According to r²SCAN, KLaSn$_2$O$_6$ (P4/mmm) (+3% biaxial strain parallel to (001), zero out-of-plane strain) has an E$_{strain}$ of 25.89 meV per atom and a half-trace of the in-plane stress tensor (compression negative) of 9.916 GPa.